Simulation summary

[r2SCAN] Nd₆Mg₃GeSe₁₄ [P3] (remark: 4f levels left out): computed energy gap = 1.91 eV
[r2SCAN] AgInSi2O6 [C2/c], (110) surface: surface energy σ = 0.98 J/m^2
[r2SCAN+rVV10] La₄O₄N [R3̄m]: density ρ = 6.86 g/cm³, E_hull (compound itself excluded from the hull) = 40 meV atom⁻¹, cohesive energy = 6.80 eV/atom, total density of states (TDOS) at EF = 0.16 per eV per atom
[r2SCAN] BiCu3Te4 [P-43m]: density ρ = 6.59 g/cm³, E_hull (compound itself excluded from the hull) = 59 meV atom⁻¹, cohesive energy = 2.97 eV/atom, total density of states (TDOS) at EF = 0.52 per eV per atom
[r2SCAN+rVV10] RuIrSbTeS2 [P21]: V/N = 18.4 Å³/atom
[r2SCAN] Ta₂W₆CoAl [Pmma]: ΔEf = -0.10 eV/atom
[PBEsol] Mo₂N [I4₁/amd]: net magnetization = 0.00 μ_B/atom
[r2SCAN] (011)-oriented VNi₁₄Si surface [Pmmm]: Ead (intact NH₃, r2SCAN) = -1.25 eV
[r2SCAN] (101̄4)-oriented LaCuSb surface [P6₃/mmc]: surface energy σ = 0.84 J/m^2
[vdW-DF3-opt2] As₄P₇ [C2/c]: net magnetization = 0.00 μ_B/atom
[r2SCAN+rVV10] NaHoGe₂Te₄ [Pbam]: density ρ = 5.88 g/cm³, E_hull (compound itself excluded from the hull) = 33 meV atom⁻¹
[r2SCAN] (113)-oriented Li₃Mg₂Zn₂NbS₈ surface [P4̄] (remark: perhaps lowered by a distortion): surface energy σ = 0.54 J/m^2
[r2SCAN] Gd5Sc3O12 [R-3]: ΔEf = -3.73 eV/atom
[r2SCAN] Cs2K2MgIn2As4 [Pccm]: net magnetization = 0.00 μ_B/atom
[r2SCAN+rVV10] Sc₂Se₂S [Fddd]: V/N = 22.8 Å³/atom
[r2SCAN+rVV10] (101̄)-oriented RbAuCl₄ surface [C2/c]: surface energy σ = 0.18 J/m^2
[r2SCAN] (100)-oriented CoNi surface [Pmma]: surface energy σ = 2.31 J/m^2
[band alignment (HSE06, as a correction to r2SCAN)] Hf2ZrO6 [P21/c], (11-3) surface, against: InP: E_CBM − E_CBM(InP) at the HSE06 level = 1.77 eV, HSE06 VBO for holes coming from InP = 2.32 eV, lower of the electron and hole barriers from InP (HSE06, most stable facet) = 1.77 eV
[r2SCAN] YCo₂B₄ [Immm]: computed energy gap = 0.00 eV
[r2SCAN+rVV10] (0001)-oriented InHf₃S₆ surface [R3̄m]: surface energy σ = 0.16 J/m^2
[HSE06] Ca₁₅Ti₁₅Ru₂O₄₈ [P1]: computed energy gap = 1.65 eV
[r2SCAN+U] MnAlTi₅TaO₁₆ [P2]: ΔEf = -3.09 eV/atom
[r2SCAN] TiFeP [Pnma]: ΔEf = -0.99 eV/atom
[r2SCAN] ScPd₂ [I4/mmm]: ΔEf = -0.80 eV/atom
[r2SCAN] Li4Sr4Sb3As [Pm], gap: HSE06, wavelength: 589, thickness: 500: computed Kane energy parameter of the lowest vertical band-to-band transition = 0.04 eV
[r2SCAN] KMoO₃(OH) [P2₁/c]: V/N = 15.6 Å³/atom
[r2SCAN] LiV3O4 [Pm-3m]: rigidity modulus = 100 GPa, modulus of elasticity in tension = 257 GPa
[r2SCAN] CaMg₉Si₁₀As₂₀ [P2₁]: rigidity modulus = 29 GPa, modulus of elasticity in tension = 75 GPa
[r2SCAN+rVV10] NaMoAs [P21/m]: ΔEf = -0.37 eV/atom
[r2SCAN] (311)-oriented Ta₄V₃WSi₁₆ surface [P222]: surface energy σ = 1.86 J/m^2
[RPBE] (110)-oriented Al₁₆GeAs₁₅ surface [I4̄3m]: Cl adsorption energy (RPBE) = -1.39 eV
[HSE06] La₄O₄Se₃ [Amm2]: net magnetization = 0.00 μ_B/atom